SrBe2P2 in P-3m1 / r2SCAN+rVV10 / G-modulus: 60 GPa / modulus of elasticity: 143 GPa
CoGe (011) in Pnma / DFT (r2SCAN) / non-dissociative H$_2$ adsorption energy with the r2SCAN functional: -0.42 eV
ZnInAl$_2$AsSe$_4$ in P1 / r2SCAN+rVV10 / computed E$_{gap}$: 2.2 eV
GdAl$_{23}$Ge$_6$O$_{48}$ in Pm / DFT (r2SCAN) / G-modulus: 103 GPa / modulus of elasticity: 262 GPa
Mo$_4$Cr$_4$Re$_4$Si$_{23}$ in C2 / DFT (r2SCAN) / bulk elastic modulus: 225 GPa
Ta$_2$Te$_3$ in C2/m / r2SCAN+D4 / sliding energy barrier: 1.83 meV Å⁻² / energy barrier for interlayer sliding at the more resistant gap if two exist: 1.83 meV Å⁻²
Li$_2$TaNbO$_4$ in Pmma / HSE06 with spin-orbit coupling / E$_g$,dir − E$_g$ (HSE06+SOC): 0.00 eV / HSE06 band gap reduction due to spin-orbit coupling: 0.12 eV
La$_3$Ir$_2$ in R$\bar{3}$m / DFT (r2SCAN) / formation energy: -0.7 eV per atom